Computed values

orthorhombic CsSr<sub>2</sub>I<sub>5</sub> (space group #63); HSEsol; calculated bandgap energy 4.77 eV